First-principles data

Formula & System & Method & Remark & Bader charge of the reacting Cl atom at the transition state [e] \\
\hline
Ru(0001) whose terrace holds 6.0 Cl atoms per nm² & etch step *RuOCl2 + *Cl → RuOCl3(g) (the Ru is an adatom, and takes Cl from the terrace), 1.01 nm² surface cell & r2SCAN+rVV10 & a structure isn't fully relaxed & -0.46 \\
clean molybdenum (110) surface & reaction MoO2Cl2 → MoO2Cl* + Cl* at a full inhibitor layer of trichloro(propyl)silane (bound by Si(nPr)Cl3 → SiC3H7* + 3 Cl*; 2.0 per nm²), less one molecule per cell,, 1.54 nm² supercell & r2SCAN+rVV10 & an unconfirmed saddle; the inhibitors move aside, over an unknown barrier; the reference layer relaxed to a lower form & -0.58 \\